First-principles data

crystal & space group & functional & density [g/cm³] & energy above competing phases [meV/atom] \\
\hline
Rb₂CoTe₃O₁₂ & R-3m & r2SCAN+U & 5.37 & -25 \\